According to PBEsol, B$_\text{Si}$ in O$_2$Si (space group I4$_1$/amd, tetragonal) (1-in-10 replacement) has a theoretical widest gap near the Fermi level of 5.683 eV and a theoretical gap between filled and empty levels of 0.000 eV. In experiments on undoped O2Si (amorphous, fused silica), the band gap is 9.0 eV (298 K).
At the PBEsol level, Cl$_\text{S}$ in HfOS (space group P2$_1$3, cubic) (1-in-8 replacement) shows a theoretical widest gap near the Fermi level of 2.772 eV and a theoretical gap between filled and empty levels of 0.000 eV.
According to HSE06@PBE, Zn3GeO4 (space group R3m) (remark: doubtful: the cell's symmetry or starting geometry may have kept it from a lower structure) has a theoretical widest gap near the Fermi level of 0.924 eV and a theoretical gap between filled and empty levels of 0.924 eV.
According to rSCAN, V$_\text{Mg}^{0}$ in wurtzite MgTe (calculated in a cell of 36 atoms) has a theoretical widest gap near the Fermi level of 2.698 eV and a theoretical gap between filled and empty levels of 0.000 eV. Experiment gives undoped MgTe (β, wurtzite, P63mc) a band gap of 3.49 eV (direct).
At the PBE level, a neutral O vacancy (next to 1 Ge) in Zr2GeSiO8 (space group I-4) (24-atom cell) shows a theoretical widest gap near the Fermi level of 2.734 eV and a theoretical gap between filled and empty levels of 2.734 eV.
At the PBE level, CdO$_6$SnTi$_2$ (space group R3, rhombohedral) shows a theoretical widest gap near the Fermi level of 1.436 eV and a theoretical gap between filled and empty levels of 1.436 eV.
At the r2SCAN+D3(BJ) level, Sn$_\text{Bi}$ in stibnite-type BiSbSe$_3$ (25% Sn-doped) shows a theoretical widest gap near the Fermi level of 0.677 eV and a theoretical gap between filled and empty levels of 0.000 eV.
According to PBEsol+D3(BJ), CdS$_2$Se$_2$Zn$_3$ (space group Cm, monoclinic) (+2.4% biaxial strain in the (11$\bar{2}$0) plane, indexed on the ordered cell) has a theoretical widest gap near the Fermi level of 0.929 eV and a theoretical gap between filled and empty levels of 0.929 eV.
According to PBE, Ba$_2$Sb$_2$Zn (space group C2/c, monoclinic) has a theoretical widest gap near the Fermi level of 0.423 eV and a theoretical gap between filled and empty levels of 0.423 eV.
According to LDA, Al$_2$AsP (space group P$\bar{4}$m2, tetragonal) has a theoretical widest gap near the Fermi level of 1.096 eV and a theoretical gap between filled and empty levels of 1.096 eV.
At the PBE level, Ta2O5 (space group Cmmm) shows a theoretical widest gap near the Fermi level of 2.208 eV and a theoretical gap between filled and empty levels of 2.208 eV. Measurements on Ta2O5 (phase not stated) find a band gap of 4.2 eV (300 K).
At the PBEsol level, substitutional rubidium on the potassium site in potassium chloride (site fraction 1/16) shows a theoretical widest gap near the Fermi level of 5.112 eV and a theoretical gap between filled and empty levels of 5.112 eV. Experiment gives undoped KCl (NaCl structure, Fm-3m) a band gap of 8.5 eV (approximate value).